Calculated properties

With MACE-MPA-0 (machine-learned potential), we obtain for PbCdS2 (P4/mmm) a volume of 24.1 Å³/atom. Calculations on rock-salt NbC with LDA yield a density of states within about 0.2 eV of the Fermi level of 0.363 states/eV per atom, a mean Fermi velocity of 8.151 10⁵ m/s, a Drude plasma energy (mean over directions) of 7.563 eV and a resistivity times mean free path, ρλ (mean over directions) of 7.073 10⁻¹⁶ Ω m².